Calculated properties

[ωB97M-V//ωB97X-D3(BJ)] unimolecular decomposition of the isolated, weakly bound MoO2Cl2(OH2)⁻ complex to MoO2Cl2⁻ and H2O (remark: not checked against measurements): ΔE of dissociation at 0 K = 0.39 eV
[r²SCAN+rVV10] hydroxylated monoclinic ZrO2(-111), with 4.5 bridging OH per nm², reaction O-H* + HfCp2Me2 → O-Hf(C5H5)Me2* + CpH (HfCp2Me2 = bis(cyclopentadienyl)dimethylhafnium), 1.33 nm² cell (remark: this method missed its lab check on barriers; a lower path may exist): transition-state energy relative to the separated reactants = -0.33 eV
[r²SCAN+rVV10] Mo(110) + 3.6 F nm⁻² (terrace), etch step *MoF3 + *F → MoF4(g) (the Mo is an adatom, and takes F from the terrace), surface unit cell of 1.12 nm² (remark: the open-shell product is less sure): zero-point energy correction to the reaction energy, products separated = -0.04 eV
[PBEsol ΔSCF on r²SCAN+rVV10 geometries] pristine C54 TiSi2(001), surface Ti atom (bonded to 2 H and 7 Si; level with the adsorbate-free surface's top heavy atom) beside intact adsorbed trisilylamine, coverage 0.64 × 10¹⁴ cm⁻² (remark: its lab check passed, but had no case like this; the thin slab distorts; the surface is metastable, as it has a lower form; at best metastable, as a reacted form is lower; a bond of the surface opens): Ti 2p3/2 core-level shift with respect to the substrate line = 0.56 eV
[HSE06 on r²SCAN+rVV10 geometries] Si-doped polar orthorhombic (Pca2_1) ZrO2 with Si on 3.12% of the cation sites and uncompensated vacancies on 1.56% of the O sites, stress-free, one Zr31SiO63 SQS, homogeneous ferroelectric reversal, oxygen shifting across the cation planes via the Pbcm phase: theoretical electronic band gap (at the transition state) = 1.93 eV
[HSE06 ΔSCF on r²SCAN geometries] a-InGaZnO4 at a low density of 4.75 g/cm³, O atom (of a hydroxyl; neighbours Ga at 1.94 Å (which has 4 O), Zn at 2.07 Å (4 O), Zn at 2.44 Å (5 O); H at 0.990 Å; 0.99 Å from the defect) at interstitial H (charge -1; as a hydroxyl; nearest metals Ga at 2.4 Å, Ga at 2.5 Å, Zn at 2.5 Å, Zn at 3.2 Å and In at 3.4 Å) (remark: a learned potential made the glass; metals trap two of the electrons, and in HSE06 such forms are almost never as stable as charge +1; includes a lasting rearrangement of the glass; without the cell's charged background, about 0.2 eV higher per unit of positive charge): EB(O 1s) − ⟨EB(O 1s, defect-free film)⟩ = 1.54 eV
[RPBE//rev-vdW-DF2] SiI2 adsorbed on Si-terminated ZrSi2(021) (axes c < a < b) (remark: the same calculation in rev-vdW-DF2 missed its lab check on binding energies): ΔG_ads (harmonic approximation, 200 °C, 10 Pa) = -0.24 eV, ΔG_ads (harmonic approximation, 300 °C, 10 Pa) = 0.03 eV, ΔG_ads (harmonic approximation, 400 °C, 10 Pa) = 0.30 eV
[r2SCAN] 4H-SiC (P63mc) with N on 2.78% of the C sites (1.3×10²¹ cm⁻³), periodic array of neutral dopants, site beside 4 Si (hexagonal), at the undoped r2SCAN lattice, site symmetry 3m, no spin-orbit coupling (remark: the same calculation in HSE06 missed its lab check; another form is close in energy, and other methods may prefer it): theoretical doped-minus-undoped band gap difference using the host-like band edges = 0.017 eV
[rev-vdW-DF2//r²SCAN+rVV10] NF3 adsorbed on Si(100)-(2×1), with one OH and one H on each dimer, and every OH on the same side of the row, coverage 0.85 per nm², intact (remark: not checked against measurements; at best metastable, as a reacted form is lower in r2SCAN+rVV10): adsorption energy (negative if bound) = -0.15 eV
[harmonic transition-state theory on optB88-vdW//rev-vdW-DF2] H abstraction from adsorbed cyclo[C(CH2CH3)CH2CH2CH2CH2] giving adsorbed cyclo[C(CH2CH3)CH2CH2CH2CH] and adsorbed H on Ni-terminated δ-Ni2Si(100) (b < a < c setting) (remark: the same calculation in rev-vdW-DF2 missed its lab check on barriers): log10 of the rate constant of the forward reaction in s⁻¹ at 200 °C = 12.9, log10 of the rate constant of the forward reaction in s⁻¹ at 300 °C = 12.9, log10 of the rate constant of the forward reaction in s⁻¹ at 400 °C = 13.0, log10(k_rev/s⁻¹) at 300 °C, per site at unit coverages = 8.5
[transition-state theory on optB88-vdW//r²SCAN+rVV10] a-Al2O3 with a surface OH coverage of 7.2 per nm², tricarbonyl(cycloheptatriene)molybdenum adsorbed on a full inhibitor layer of aniline (bound by aniline + OH* → C6H6N* + H2O; 4.5 per nm²), less one molecule per cell,, supercell area 1.11 nm², p_gas = 10 Pa (remark: not checked against measurements; one patch of a glass that a learned potential made; the slab has a lower form; with estimated vibrations): log10 θeq of the intact molecule at 250 °C, neglecting reactions = -6.6
[HSE06 on r²SCAN geometries] non-crystalline In–Ga–Zn oxide with [In]:[Ga]:[Zn] = 2:1:1, O atom (neighbours In at 2.11 Å (which has 4 O), In at 2.16 Å (5 O), In at 2.25 Å (6 O), In at 2.33 Å (6 O); 2.88 Å from the defect) at interstitial H (charge 0; as H on metal; nearest metals In at 1.9 Å, Ga at 2.5 Å, In at 3.0 Å, Zn at 3.2 Å and In at 3.3 Å) (remark: a learned potential made the glass; the structure isn't a minimum in HSE06; this form is never the stable one in HSE06): s-orbital spin population in the atom's PAW sphere = 0.002 electrons, p-electron spin moment of the atom within its PAW sphere = 0.086 electrons
[r²SCAN+rVV10//rev-vdW-DF2] the reaction COH* → CO* + H* on Rh(111) (remark: not checked against measurements; the slab's lower magnetic state isn't used): ΔE_rxn (species adsorbed separately) = -0.77 eV
[ωB97M-V//ωB97X-D3(BJ)] gaseous Fe(O2CH), name: (formato)iron: Fe 4s character of the excess-electron orbital in the relaxed anion = 63 %, Fe 3d character of the excess-electron orbital in the relaxed anion = 25 %, portion of the geometry-optimised anion's extra-electron orbital falling outside the shells occupied in the free atoms = 7 %, r_rms of the extra electron's orbital in the relaxed anion = 1.9 Å
[PBEsol on HSE06 geometries] gallium nitride (GaN), oxygen in an interstitial position, net charge -1, electron spin 1/2, roughly Cs local symmetry (remark: this charge is never the stable one): total net spin on gallium atoms = 0.02 electrons, total net spin on nitrogen atoms = 0.70 electrons, total net spin on oxygen atoms = 0.28 electrons
[RPBE] single Ru adatom on Ta(110) with Ti in a quarter of its top layer (remark: the same calculation in r2SCAN+rVV10 missed its lab check on metal adatoms; the added element's arrangement is assumed): E_ads (vs. isolated atom, negative = bound) = -6.480 eV